First-principles data

surface reaction CH₃CNHCH₃_ads → CH₃CNHCH₂_ads + H_ads on CoSi₂(110), Co/Si termination | r2SCAN+rVV10//rev-vdW-DF2 (remark: the same calculation in rev-vdW-DF2 missed its lab check) | intrinsic activation energy of the surface step, from the adsorbed reactant 0.97 eV
a-Ga-Zn-O (cation ratio Ga:Zn = 1:5), Zn atom (bonded to 3 O and 1 H; to 4 O without the defect; 1.71 Å from the defect) at an O vacancy holding two H (charge 0; as two H on metals; the missing O was bonded to 4 Zn; nearest metals Zn at 2.0 Å, Zn at 2.1 Å, Zn at 2.4 Å, Zn at 2.8 Å and Zn at 2.9 Å) | r²SCAN (remark: not checked against measurements; a learned potential made the glass; includes a lasting rearrangement of the glass; with the core hole its sign may differ) | Zn 1s binding energy shift without final-state effects, relative to the Zn average in the defect-free film 0.56 eV | initial-state ΔBE(Zn 1s) vs. the same atom without the defect 0.84 eV
amorphous Ga-Zn oxide (Ga:Zn = 1:2), Zn atom (bonded to 4 O at 1.87 to 2.45 Å), defect-free, quenched sample 5 | r2SCAN with semicore states (remark: such values missed their lab check; a learned potential made the glass) | ⁶⁷Zn quadrupole coupling C_Q (eQV_zz/h) 49.8 MHz
In-Ga-Zn oxide (amorphous, 2:1:3 metal atomic ratio), O atom (neighbours Zn at 2.00 Å (which has 4 O), In at 2.09 Å (5 O), In at 2.10 Å (5 O), Zn at 2.14 Å (5 O)), pristine, quenched model 7, 1 eV broadening, energies calibrated against the measured ZnO peak | r2SCAN with half a core hole (remark: not checked against measurements; a learned potential made the glass) | oxygen K-edge photoabsorption cross section at peak 1 of 3 1.03 Mb | O K-edge XAS peak cross-section (peak 2 of 3) 0.99 Mb | σ_peak (O K-edge XAS, peak 3 of 3) 0.70 Mb
hydroxylated m-ZrO₂(-111) slab with 4.5 bridge-bonded OH per nm² of surface, surface O atom (bonded to 3 Zr, and to Si of the adsorbate; 0.9 Å below the adsorbate-free surface's top heavy atom) beside the adsorbed product of the step O-H* + SiH2Cl2 → O-SiH2Cl* + HCl, surface concentration Γ = 0.75 nm⁻² | r2SCAN+rVV10 (remark: the product may have lower forms) | min. O-Zr bond distance 2.23 Å | maximum bond distance r_max(O–Zr) 2.44 Å | bond length between surface O and adsorbate Si 1.72 Å
LaF₃(0001), ligand transfer F* + BCl3 → Cl* + BFCl2, which hands Cl to a top La atom (originally bonded to 9 F; already with 2 Cl in place of as many F), in-plane supercell area: 1.33 nm2 | RPBE//r2SCAN+rVV10 (remark: r2SCAN+rVV10 missed its lab check on barriers; other bonds change too; the saddle may be that of another motion) | activation barrier relative to the adsorbed state 0.17 eV | energy of the transition state relative to the isolated reactants 0.14 eV | backward barrier from the adsorbed product state 0.40 eV
3C-silicon carbide, Si-vacancy-assisted migration of Si-site P, path: the lowest for long-range travel, charge 0 | HSE06 (remark: a rival form or path lies close; not checked against measurements) | migration volume (positive if pressure raises the barrier) 9.0 Å3 | dE_m/dε for in-plane biaxial strain, (001) plane (ε > 0 in tension, min. over orientations) -270 meV/% | maximum ∂E_m/∂ε_biax over orientations, (001) plane, tensile strain positive 21 meV/% | lower limit over orientations of the slope of hopping barrier versus tensile strain, uniaxial loading along [110] -143 meV/% | highest change in migration barrier per unit tensile strain over all orientations, uniaxial stress along [110] 68 meV/%
o-hafnium oxide [Pca2₁], C replacing O paired with C replacing O (C_O–C_O), charge +1, spin 1/2, on the O site with 4 Hf at a mean 2.18 Å and the O site with 4 Hf at a mean 2.18 Å, about C1 symmetry, nucleus: O with 4 Hf at 2.11 to 2.33 Å, 3.48 Å from the atom with the most spin | HSE06 (remark: the electron may be partly the host's own) | ¹⁷O HFC principal value A_ii (lowest in magnitude) -9.86 MHz | principal component of A(¹⁷O) with the second-largest magnitude -10.0 MHz | principal component of A(¹⁷O) with the largest absolute value -20.6 MHz | core-polarisation term of the isotropic ¹⁷O HFCC 2.61 MHz
uncovered GaAs (110) crystal face, etch step *GaCl2 + HCl(g) → *GaCl2-Cl + H (on 1 As), where Cl is shared with Ga (HCl splitting its H-Cl bond; once the site has reacted with 2 HCl), lateral cell size: 1.35 nm² | transition-state theory on HSE06-D3(BJ)//r2SCAN+rVV10 (remark: not checked against measurements; the molecule first splits at other atoms) | base-10 logarithm of the reaction rate in s⁻¹ per unoccupied site, starting from the gaseous reactant at 1 Torr and 25 °C 4.6 | base-10 logarithm of the reaction rate in s⁻¹ per unoccupied site, starting from the gaseous reactant at 1 Torr and 250 °C 3.7 | base-10 logarithm of the reaction rate in s⁻¹ per unoccupied site, starting from the gaseous reactant at 1 Torr and 600 °C 3.3 | log10 of the first-order rate constant in s⁻¹ for crossing the barrier, starting from an intermediate, at 25 °C -5.9 | log10 of the first-order rate constant in s⁻¹ for crossing the barrier, starting from an intermediate, at 250 °C 2.2 | log10 of the first-order rate constant in s⁻¹ for crossing the barrier, starting from an intermediate, at 600 °C 6.5
oxygen vacancy with an added fluorine atom near the interface of amorphous Al₂O₃ deposited on β-Ga₂O₃(-201), in the amorphous Al₂O₃, 3.1 Å away from interface 1 | r²SCAN (remark: one site in one model; not checked against measurements) | fluorine binding energy (positive when bound, relative to the free atom) for a charge-conserving reaction at q = +1 7.61 eV
the reactant complex of the gas-phase ligand exchange WBr5 + TiCl4 → WBr4Cl + TiBrCl3, doublet | ωB97X-D3(BJ) | r_W–Br (bond cleaved in the reaction) 2.39 Å | bond order (Mayer) of the W–Br bond broken on going from reactants to products 1.16 | r_Ti–Cl (bond cleaved in the reaction) 2.16 Å | bond order (Mayer) of the Ti–Cl bond broken on going from reactants to products 1.18 | W–Cl distance (bond formed in the reaction) 4.16 Å | Mayer bond order of the W–Cl bond formed in the reaction 0.00
low-cristobalite SiO₂(101) (single-silanol coverage: 4.9 nm⁻²), band of the Si-O stretch of OH bonded to Si (mixed with the bend of OH bonded to Si; the lower in wavenumber of 2 such; 2 modes per cell) at the reacting site after the step O-SiH2I* + H2O → O-SiH2(OH)* + HI (earlier: SiH2I2 binds at O-H and loses I as HI), slab model with a cell area of 1.6 nm² | PBEsol (remark: such values missed their lab check in r2SCAN+rVV10; the product may have lower forms) | harmonic band position averaged over modes with intensities as weights 867 cm⁻¹
solution-phase equilibrium [Pt(C₃H₃O₄)(H₂O)₃]⁺ ⇄ [Pt(C₃H₂O₄)(H₂O)₂] + H⁺ + H₂O (solvent: water), ligand, in any protonation state: malonate | r2SCAN-D4/SMD//B3LYP-D4 with 12 explicit outer waters (remark: the same calculation in ωB97M-V/SMD missed its lab check; the method's mean absolute error on like measurements is 2.6 log units) | −log K_a at 25 °C -2.9
wurtzite aluminum nitride, Hf replacing Al paired with Ti replacing Al (Hf_Al–Ti_Al), q = -1, S = 3/2, approximately C1 symmetry | PBEsol on HSE06 geometries (remark: the ground state is unsure) | N↑ − N↓ summed over all Al atoms 0.42 electrons | N↑ − N↓ summed over all Hf atoms 0.48 electrons | N↑ − N↓ summed over all N atoms 0.59 electrons | N↑ − N↓ summed over all Ti atoms 1.51 electrons
In-Ga-Zn oxide (amorphous, 3:1:1 metal atomic ratio), O atom (bonded to 3 In and 1 Zn; 2.71 Å from the defect) at an O vacancy holding one H (charge -1; as H on metal; the missing O was bonded to 2 In, 1 Ga and 1 Zn; nearest metals Zn at 2.0 Å, Ga at 2.1 Å, In at 2.3 Å, In at 2.5 Å and In at 3.2 Å) | r²SCAN (remark: not checked against measurements; a learned potential made the glass; it may ionize in a larger cell; metals trap two of the electrons, and in HSE06 such forms are almost never as stable as charge +1; without the cell's charged background, about 0.2 eV higher per unit of positive charge; with the core hole its sign may differ) | O 1s binding energy shift without final-state effects, relative to the O average in the defect-free film -0.09 eV | initial-state ΔBE(O 1s) vs. the same atom without the defect 0.02 eV
Nb in place of one Si atom 0.3 Å below the Si-terminated C49-TiSi2(021) surface, axes a < c < b | rev-vdW-DF2 (remark: the real surface would probably be partly covered by its own adatoms) | height of the niobium atom over the uppermost atoms of the pristine surface -0.05 Å | deviation of the niobium atom from the regular lattice position 0.56 Å | distance from the niobium atom to its nearest titanium neighbor 2.56 Å | distance from the niobium atom to its nearest silicon neighbor 2.57 Å | net charge on niobium (Bader partitioning) 0.43 e | maximum atomic displacement d_max in the host 0.31 Å
solid Pd(C8H11O2)2 (C8H11O2 has SMILES CC(=O)C1=C([O-])CCCC1), molecular crystal, orthorhombic, Pbca, Z = 4 | r2SCAN+rVV10//rev-vdW-DF2 (remark: the same calculation in rev-vdW-DF2 missed its lab check on differences between like compounds) | molar sublimation enthalpy Δ_subH_m(298 K) 171.2 kJ/mol
bilayer of GaSe-type GaInTe2 (Te-In-Ga-Te from the bottom) on GaSe-type GaInTe2 (Te-Ga-In-Te from the bottom) in AbbA BaaB stacking, stacking listed bottom to top, anions in uppercase | rev-vdW-DF2 with spin-orbit coupling (remark: not checked against measurements) | calculated energy band gap 0.72 eV
zircon (ZrSiO₄), N replacing O paired with P replacing Si (N_O–P_Si), charge -1, spin 1/2, about C1 symmetry, nucleus: O with 1 Si at 1.61 Å and 2 Zr at 2.19 to 2.22 Å, 2.22 Å from the atom with the most spin | PBEsol on HSE06 geometries (remark: this charge is never the stable one) | ¹⁷O Fermi contact term 5.10 MHz | anisotropic ¹⁷O hyperfine coupling constant b (A∥ = a + 2b) -0.77 MHz | Voronoi spin population of the atom 0.025 electrons
dissociation SiH₂I₂* → SiHI₂* + H* on the mixed Ru/Si-terminated RuSi(110) surface (CsCl structure) precovered with 3.1 PF₃ per nm², periodic surface cell of 0.97 square nanometres | rev-vdW-DF2 | breaking Si-H bond distance at the TS 2.11 Å | rigid-slab imaginary frequency at the first-order saddle point, given as a positive number 271 cm⁻¹ | net Bader charge of the adsorbate at the transition state 0.13 e | ZPE correction to the forward barrier -0.04 eV
CO₂ on clean Ti(0001), adsorbed as the whole molecule, 0.84 per square nanometre | r2SCAN+rVV10 (remark: the slab's magnetism is unchecked; the slab's magnetism is probably much exaggerated) | adsorption-induced work function change 0.04 eV | adsorbate magnetic moment, Hirshfeld spin analysis, magnitude 0.03 μ_B
amorphous In-Ga-Zn oxide (In:Ga:Zn = 1:1:4), O atom (bonded to 2 In and 2 Zn; 2.97 Å from the defect) at an O vacancy holding two H (charge +2; as one H on metal and a hydroxyl; the missing O was bonded to 1 In, 1 Ga and 2 Zn; nearest metals Ga at 1.9 Å, Zn at 2.0 Å, In at 2.6 Å, Ga at 3.3 Å and Zn at 3.5 Å) | r²SCAN (remark: such values missed their lab check; a learned potential made the glass; the structure isn't a minimum in HSE06) | electric quadrupole coupling constant C_Q of the O-17 nucleus 1.94 MHz | EFG tensor asymmetry 0.88
titanium silicon carbide (Ti₃SiC₂) [P6₃/mmc], vacancy-assisted Mg migration, Si-site substitutional–vacancy pair, vacancy also on the Si site | r²SCAN (remark: not checked against measurements) | vacancy–solute binding energy, positive for attraction -0.04 eV
carbon (C) [Fd-3m], As–vacancy pair (As_C–V_C), net spin moment: 1 μB for charge 0, 0 μB for charge -1 | HSE06 | E(0/-) - E_VBM 1.34 eV | E_CBM - E(0/-) 3.95 eV
one Ta atom on free-standing monolayer 1H-MoS2 with two S vacancies, one in each face and as close as they can be, at 4% biaxial tension, at the transition state for passing through | r2SCAN+rVV10 | energy penalty for distorting the sheet 2.40 eV
hafnium carbide (HfC) [Fm-3m], Cr solute, element-rich limits at μ_i = μ_i(pure element) or where a vacancy formation energy reaches zero, other compounds neglected | RPBE on r2SCAN geometries (remark: the same calculation in r2SCAN missed its lab check; this route is in doubt) | Hf-rich equilibrium activation enthalpy of diffusion via V_Hf, with its most stable site as the zero of energy 11.12 eV | equilibrium activation energy for diffusion by the Hf vacancy mechanism, relative to its most stable site (C-rich limit) 10.00 eV
hydrogenated amorphous carbon (a-C:H) with 36% H (modelled as C96H54), reaction C=C + NH3 → C(NH2)-CH of one molecule with one C=C bond, at one 1.35 Å bond picked as typical, with the attacked C bonded to 3 C, and the double bond's other C to 1 H and 2 C at angles of 120° and 124° to the bond, with the molecule beside it, before it reacts | r2SCAN+rVV10 (remark: the glass is a bond-switching model) | distance from the attacked C to the double bond's other C 1.35 Å | C···N separation of the attacked centre and the guest molecule's N 5.59 Å | distance between the N of the molecule and the transferred H 1.02 Å | distance from the double bond's other C to the transferred H 4.05 Å
bare Ir(111), C atom (in C4H12N2Ti; bonded to 3 H and N; one of 4 alike) of the adsorbed product of the step Ti(NMe2)3* → Ti(NMe2)2* + NMe2* (earlier: Ti(NMe2)4 dissociates at its bond to NMe2), coverage 0.98 per nm² | RPBE ΔSCF on r2SCAN+rVV10 geometries (remark: not checked against measurements; the product may have lower forms) | core-level C 1s binding-energy shift (relative to C bonded to 3 H and N in gaseous Ti(NMe2)4, a mean over 8 such atoms, after adding the adsorbate-free surface's work function) -0.11 eV
bare Mo(110), band of the W-F stretch of F bonded to W (one mode per cell) at the reacting site after the step WF6 → WF5* + F*, 1.1 nm² cell | PBEsol (remark: such values missed their lab check in r2SCAN+rVV10; the product may have lower forms) | wave number (harmonic) 608 cm⁻¹
one H2 molecule on free-standing monolayer 1H-MoSe2 with O in place of one Se of the upper face | rev-vdW-DF2 on r2SCAN+rVV10 geometries (remark: r2SCAN+rVV10 missed its lab check on the few such cases measured) | energy of the upper-side physisorbed state relative to the separated gas and sheet, negative if bound -0.099 eV
elementary step HCOOH* ⟶ COOH* + H* on a Ru(0001) surface precovered with trimethylenemethane, C(CH2)3, at 2.9 nm⁻², 1.02 nm² cell, tmm: trimethylenemethane | harmonic transition-state theory on optB88-vdW//rev-vdW-DF2 (remark: the same calculation in rev-vdW-DF2 missed its lab check on clean surfaces' barriers; the barrier may be far too high, as the top wasn't joined to the reactant; any barrier to entering the layer is left out; no saddle, as the path falls straight to the products) | log10 of the probability of reaction per impinging gas molecule at 300 °C, provided the layer does not block it -5.4
gaseous CoCp(CO)(NCMe), name: (acetonitrile)(carbonyl)(cyclopentadienyl)cobalt | PBE0-D3(BJ)//ωB97X-D3(BJ) (remark: a ground state's spin is unsure) | ΔE(singlet → triplet) excluding zero-point energy 0.09 eV